Computed values

1. α-cristobalite SiO₂(101) with mixed OSiMe3/OH termination (2.4 and 2.4 nm⁻², respectively), etch step (*O)Si(CH3)3 + HCl(g) → *OH + SiCl(CH3)3(g) (HCl breaking the last Si-O back bond), cell area 1.63 nm²: ωB97M-V//r2SCAN+rVV10 with a CCSD(T) cluster correction (remark: not checked against measurements) E_ads before reaction (negative = bound) -0.44 eV, energy of reaction between the separated reactants and the separated products 0.16 eV, energy of the adsorbed product state with respect to the separated reactants -0.35 eV, reaction energy of the product desorption step 0.51 eV
2. Si(100)-(2×1), with one H on each dimer atom, etch step H2O2(g) → H2O (near the surface, with no covalent bond to it) + O (on a further Si and a further Si), with the surface's Si-Si parted (the first reaction of H2O2 near the Si-Ge back bond of (*Ge)2(*SiH)SiH; Ge in place of two of the site's Si neighbours), 1.18 nm² cell: rev-vdW-DF2//r2SCAN+rVV10 (remark: not checked against measurements) E_ads before reaction (negative = bound) -0.26 eV, reaction energy from the separated reactants to the product -4.65 eV